First-principles data

| Compound | Space group | System | Theory | Remark | ΔEf [eV per atom] |
|---|---|---|---|---|---|
| N2 Nb1 Zr1 | P4/mmm, tetragonal | - | DFT (PBE) | - | -1.37 |
| Mo1 S2 Se2 V1 | P3m1, trigonal | - | PBE+D3(BJ) | - | -0.85 |
| Hf2 K1 La1 O6 | Pmm2, orthorhombic | - | DFT (PBE) | doubtful: it includes the strain energy of another functional's geometry | -3.21 |
| Al1 C2 Cd1 Ni6 | P4/mmm, tetragonal | superlattice, 2/2 stacking | DFT (PBEsol) | - | -0.16 |
| C1 N1 Nb1 Ti1 | P3m1, trigonal | - | PET-OMAD-S (machine-learned potential) | - | -1.16 |
| Ba1 Mo1 O6 Sr1 Zn1 | R-3m, rhombohedral | superlattice, 2/2 stacking | DFT (PBEsol) | doubtful: it includes the strain energy of another functional's geometry | -2.42 |
| Fe2Co2NiPt | P4mm | 1 + 1 superlattice | DFT (PBEsol) | - | 0.00 |
| As2 Ba1 Pt2 Sr1 | P-3m1, trigonal | superlattice, 3/3 stacking | DFT (PBE) | doubtful: it includes the strain energy of another functional's geometry | -0.93 |